Q: What does DFT-PBEsol give for C on O's site in a stack of amorphous HfO2 between TiN(001) electrodes with 5.2 more O per nm² (in the electrode's outer plane at interface 1, at a site bonded to 1 Hf + 1 Ti, 8.6×10¹³ per cm²) (remark: one site in one model; the defect moves or rebonds away from this site; includes a wider rearrangement of the stack; only its sign was checked against measurements)?
A: The change in the barrier to electrons at the gate electrode (positive when the effective work function goes up) is -0.12 eV.